Computed values

ZnSiSbAs (C2, monoclinic), 3/3 SL / HSE06 / average distance from As to its 4 nearest neighbors 2.449 angstrom / average distance from Sb to its 4 nearest neighbors 2.586 angstrom